First-principles data

Q: What does r2SCAN with HSE06 band edges give for Al on Be's site in Na2BeB2O5 (space group C2/c)?
A: The zero-phonon line for hole capture in charge state 0 is 5.89 eV, the Franck-Condon shift dFC for capture of a hole by a center of charge 0 is 2.35 eV, the mean phonon energy ħω for hole capture at q = 0 is 93 meV, the lower limit of the Huang-Rhys parameter for hole capture at q = 0 is 25.3, the classical nonradiative hole-trapping barrier (defect charge 0 before capture) is 1.33 eV and the PL band maximum ħω_max for radiative capture of a VBM hole in charge state 0 is 3.54 eV.

Q: What does r2SCAN with HSE06 band edges give for Mg on La's site in La3BeAlS7 (space group P63)?
A: The zero-phonon line for electron capture in charge state 0 is 2.36 eV, the relaxation energy for electron capture in charge state 0 is 0.69 eV, the avg. phonon energy (e⁻ capture at q = 0) is 32 meV, the configuration-coordinate crossing-point barrier for electron capture by the 0 charge state is 1.00 eV, the PL band maximum ħω_max for radiative capture of a CBM electron in charge state 0 is 1.67 eV and the emission linewidth at 300 K for electron capture by the 0 charge state is 0.47 eV.

Q: What does r2SCAN with HSE06 band edges give for a Ru_In center in bixbyite In2O3 (Wyck. 8a, frac. coords. 0 0 0) (remark: further charges may be stable)?
A: The zero-phonon line for hole capture in charge state +1 is 1.66 eV, the Franck-Condon shift dFC for capture of a hole by a center of charge +1 is 0.54 eV, the mean phonon energy ħω for hole capture at q = +1 is 64 meV, the lower limit of the Huang-Rhys parameter for hole capture at q = +1 is 8.5, the classical nonradiative hole-trapping barrier (defect charge +1 before capture) is 0.57 eV and the PL band maximum ħω_max for radiative capture of a VBM hole in charge state +1 is 1.11 eV.

Task: estimate the r2SCAN+rVV10 with HSE06 band edges result for Cl on S's site in BaS3 (space group P-421m) (site 4e at 0.18 0.68 0.48).
Answer: zero-phonon line for electron capture in charge state 0 1.29 eV, relaxation energy for electron capture in charge state 0 0.48 eV, avg. phonon energy (e⁻ capture at q = 0) 30 meV, Huang–Rhys factor S (lower bound, electron capture, q = 0) 15.8, configuration-coordinate crossing-point barrier for electron capture by the 0 charge state 0.34 eV and PL band maximum ħω_max for radiative capture of a CBM electron in charge state 0 0.81 eV

Task: estimate the r2SCAN+rVV10 with HSE06 band edges result for O vacancy in V2O5 (space group Pnma) (site 4c at 0.29 0.25 0.88) (remark: further charges may be stable).
Answer: zero-phonon line for hole capture in charge state +1 2.68 eV, Franck-Condon shift dFC for capture of a hole by a center of charge +1 0.49 eV, mean phonon energy ħω for hole capture at q = +1 91 meV, lower limit of the Huang-Rhys parameter for hole capture at q = +1 5.3, classical nonradiative hole-trapping barrier (defect charge +1 before capture) 2.48 eV and PL band maximum ħω_max for radiative capture of a VBM hole in charge state +1 2.19 eV

Q: What does r2SCAN with HSE06 band edges give for an Ag_i center in tetragonal ZrO2 (space group P42/nmc) (remark: further charges may be stable)?
A: The zero-phonon line for electron capture in charge state +2 is 4.19 eV, the relaxation energy for electron capture in charge state +2 is 1.09 eV, the avg. phonon energy (e⁻ capture at q = +2) is 56 meV, the Huang–Rhys factor S (lower bound, electron capture, q = +2) is 19.6, the configuration-coordinate crossing-point barrier for electron capture by the +2 charge state is 2.20 eV and the PL band maximum ħω_max for radiative capture of a CBM electron in charge state +2 is 3.10 eV.

Q: What does r2SCAN+rVV10 with HSE06 band edges give for Ga vacancy in Ga2TeSe2 (space group I41md)?
A: The zero-phonon line for hole capture in charge state -2 is 1.79 eV, the Franck-Condon shift dFC for capture of a hole by a center of charge -2 is 0.87 eV, the mean phonon energy ħω for hole capture at q = -2 is 9 meV, the lower limit of the Huang-Rhys parameter for hole capture at q = -2 is 94.1, the classical nonradiative hole-trapping barrier (defect charge -2 before capture) is 0.24 eV and the PL band maximum ħω_max for radiative capture of a VBM hole in charge state -2 is 0.92 eV.

Task: estimate the r2SCAN with HSE06 band edges result for a La_Ba center in trigonal BaPdTeO6 (space group P312) (remark: further charges may be stable).
Answer: zero-phonon line for hole capture in charge state 0 2.27 eV, Franck-Condon shift dFC for capture of a hole by a center of charge 0 0.88 eV, mean phonon energy ħω for hole capture at q = 0 44 meV, lower limit of the Huang-Rhys parameter for hole capture at q = 0 19.9, classical nonradiative hole-trapping barrier (defect charge 0 before capture) 0.55 eV and PL band maximum ħω_max for radiative capture of a VBM hole in charge state 0 1.39 eV